Computed values

Formula  Case  Theory  Remark  Shortest C-Mo distance (adsorbate C, surface Mo) [Å]  Shortest O-Mo distance (adsorbate O, surface Mo) [Å]  Adsorbate C–H bond length [Å]  Adsorbate C–O bond length [Å]  Adsorbate O–H bond length [Å]
adsorbed CHOH on Mo(321) with preadsorbed CO at 9.0 per nm²  1.11 nm² cell  rev-vdW-DF2  the layer rearranges into a higher form than its reference, and a lower one may exist; the layer has a lower arrangement that the search missed; the search may have missed a lower arrangement of the layer  2.11  2.18  1.10  1.51  0.98